Calculated properties

With DFT (LDA), we obtain for ordered Y2Hf0.5Zr0.5Zn3 (C2/m) (remark: doubtful: it includes the strain energy of another functional's geometry) an energy of mixing from Y2ZrZn3 and Y2HfZn3 in the P-3m1 structure of -0.426 meV/atom.